We ran DFT (r2SCAN) on CaCuSb (P-6m2) and found that its interband ε2 (0.5 eV) is 0.81, its interband ε2 (0.75 eV) is 0.93, its interband ε2 (1 eV) is 0.05, its interband ε2 (1.25 eV) is 4.2, its interband ε2 (1.5 eV) is 2.6 and its interband ε2 (2 eV) is 17.
We ran DFT (r2SCAN) on Hf6CoBi2 (P-62m) and found that its interband ε2 (3 eV) is 14 and its interband ε2 (5 eV) is 12.
We ran r2SCAN+U on Ba2NiReO6 (Fm-3m) and found that its interband ε2 (0.5 eV) is 0.89, its interband ε2 (0.75 eV) is 0.06, its interband ε2 (1 eV) is 0.00, its interband ε2 (1.25 eV) is 0.00, its interband ε2 (1.5 eV) is 0.00 and its interband ε2 (2 eV) is 0.00.
We ran DFT (r2SCAN) on Sr3Ag3Zn2 (Cmcm) and found that its interband ε2 (0.5 eV) is 90, its interband ε2 (0.75 eV) is 51, its interband ε2 (1 eV) is 39, its interband ε2 (1.25 eV) is 24, its interband ε2 (1.5 eV) is 17 and its interband ε2 (2 eV) is 12.
When Pt5ZnTe (P4/mmm) is calculated with DFT (r2SCAN), the interband ε2 (3 eV) is 13 and the interband ε2 (5 eV) is 5.8.
When CrPdAl2 (P4/mmm) is calculated with DFT (r2SCAN), the interband ε2 (0.5 eV) is 14, the interband ε2 (0.75 eV) is 15, the interband ε2 (1 eV) is 15, the interband ε2 (1.25 eV) is 15, the interband ε2 (1.5 eV) is 19 and the interband ε2 (2 eV) is 17.
We ran DFT (r2SCAN) on YMg4Au (P-62m) and found that its interband ε2 (3 eV) is 8.8 and its interband ε2 (5 eV) is 3.7.
We ran DFT (r2SCAN) on Ca3MgPt8 (R3m) and found that its interband ε2 (0.5 eV) is 80, its interband ε2 (0.75 eV) is 45, its interband ε2 (1 eV) is 31, its interband ε2 (1.25 eV) is 37, its interband ε2 (1.5 eV) is 23 and its interband ε2 (2 eV) is 17.
We ran DFT (r2SCAN) on CaMg9Zn2 (I41/amd) and found that its interband ε2 (3 eV) is 5.1 and its interband ε2 (5 eV) is 1.3.
When Sc4NiIr2 (R-3m) is calculated with DFT (r2SCAN), the interband ε2 (0.5 eV) is 30, the interband ε2 (0.75 eV) is 25, the interband ε2 (1 eV) is 28, the interband ε2 (1.25 eV) is 22, the interband ε2 (1.5 eV) is 26 and the interband ε2 (2 eV) is 15.
When Ni4ZnAl5 (P4/mmm) is calculated with DFT (r2SCAN), the interband ε2 (3 eV) is 12 and the interband ε2 (5 eV) is 8.6.
We ran DFT (r2SCAN) on Ba2Ni5Zn12 (R-3m) and found that its interband ε2 (3 eV) is 16 and its interband ε2 (5 eV) is 5.4.
When Sc3ZrRh4 (R-3m) is calculated with DFT (r2SCAN), the interband ε2 (3 eV) is 7.4 and the interband ε2 (5 eV) is 13.
When IrPdZn4 (C2/m) is calculated with DFT (r2SCAN), the interband ε2 (3 eV) is 11 and the interband ε2 (5 eV) is 8.5.
When Ca3Al2Si4 (C2/m) is calculated with DFT (r2SCAN), the interband ε2 (3 eV) is 21 and the interband ε2 (5 eV) is 7.2.
We ran DFT (r2SCAN) on Sr2PdGaN (P2_1/m) and found that its interband ε2 (3 eV) is 7.1 and its interband ε2 (5 eV) is 3.3.
We ran DFT (r2SCAN) on ScMnPd2 (Fm-3m) and found that its interband ε2 (3 eV) is 9.5 and its interband ε2 (5 eV) is 10.
When Y4Se3S2 (C2/m) is calculated with r2SCAN+rVV10, the interband ε2 (0.5 eV) is 15, the interband ε2 (0.75 eV) is 9.1, the interband ε2 (1 eV) is 8.8, the interband ε2 (1.25 eV) is 4.5, the interband ε2 (1.5 eV) is 2.3 and the interband ε2 (2 eV) is 0.83.
We ran r2SCAN+U on CoPt2O6 (P-31m) and found that its interband ε2 (3 eV) is 6.0 and its interband ε2 (5 eV) is 8.2.
We ran DFT (r2SCAN) on ZrRhGa (Pnma) and found that its interband ε2 (3 eV) is 17 and its interband ε2 (5 eV) is 8.8.
We ran DFT (r2SCAN) on Sc3Rh4Ga2 (P-3m1) and found that its interband ε2 (3 eV) is 16 and its interband ε2 (5 eV) is 11.
We ran DFT (r2SCAN) on Mg8Pd2Bi (C2/m) and found that its interband ε2 (0.5 eV) is 86, its interband ε2 (0.75 eV) is 53, its interband ε2 (1 eV) is 43, its interband ε2 (1.25 eV) is 34, its interband ε2 (1.5 eV) is 28 and its interband ε2 (2 eV) is 20.
We ran DFT (r2SCAN) on WGe2 (Pnma) and found that its interband ε2 (0.5 eV) is 10, its interband ε2 (0.75 eV) is 7.6, its interband ε2 (1 eV) is 8.3, its interband ε2 (1.25 eV) is 8.4, its interband ε2 (1.5 eV) is 8.9 and its interband ε2 (2 eV) is 11.
We ran DFT (r2SCAN) on MoCr2PtN (P4/mmm) and found that its interband ε2 (0.5 eV) is 44, its interband ε2 (0.75 eV) is 43, its interband ε2 (1 eV) is 41, its interband ε2 (1.25 eV) is 30, its interband ε2 (1.5 eV) is 32 and its interband ε2 (2 eV) is 20.
We ran DFT (r2SCAN) on Ni2CuAl (Fm-3m) and found that its interband ε2 (0.5 eV) is 27, its interband ε2 (0.75 eV) is 20, its interband ε2 (1 eV) is 20, its interband ε2 (1.25 eV) is 20, its interband ε2 (1.5 eV) is 16 and its interband ε2 (2 eV) is 13.
When Sc2Cu3Zn (P63/mmc) is calculated with DFT (r2SCAN), the interband ε2 (0.5 eV) is 91, the interband ε2 (0.75 eV) is 64, the interband ε2 (1 eV) is 37, the interband ε2 (1.25 eV) is 30, the interband ε2 (1.5 eV) is 20 and the interband ε2 (2 eV) is 16.
When FePd4 (I4/m) is calculated with DFT (r2SCAN), the interband ε2 (3 eV) is 11 and the interband ε2 (5 eV) is 5.1.
We ran DFT (r2SCAN) on Ba4Cu3Zn (Pmm2) and found that its interband ε2 (3 eV) is 4.6 and its interband ε2 (5 eV) is 2.4.
We ran DFT (r2SCAN) on Ag3HfF8 (Pm-3m) and found that its interband ε2 (0.5 eV) is 2.3, its interband ε2 (0.75 eV) is 0.60, its interband ε2 (1 eV) is 0.03, its interband ε2 (1.25 eV) is 0.13, its interband ε2 (1.5 eV) is 0.05 and its interband ε2 (2 eV) is 0.00.
When Sr5Rh2Bi (I4/mcm) is calculated with DFT (r2SCAN), the interband ε2 (0.5 eV) is 21, the interband ε2 (0.75 eV) is 22, the interband ε2 (1 eV) is 23, the interband ε2 (1.25 eV) is 14, the interband ε2 (1.5 eV) is 11 and the interband ε2 (2 eV) is 12.
We ran DFT (r2SCAN) on PdPt3In (Pnma) and found that its interband ε2 (0.5 eV) is 126, its interband ε2 (0.75 eV) is 70, its interband ε2 (1 eV) is 58, its interband ε2 (1.25 eV) is 41, its interband ε2 (1.5 eV) is 31 and its interband ε2 (2 eV) is 22.
When Ca3Pt9SiB2 (P-3m1) is calculated with DFT (r2SCAN), the interband ε2 (0.5 eV) is 38, the interband ε2 (0.75 eV) is 22, the interband ε2 (1 eV) is 25, the interband ε2 (1.25 eV) is 25, the interband ε2 (1.5 eV) is 25 and the interband ε2 (2 eV) is 27.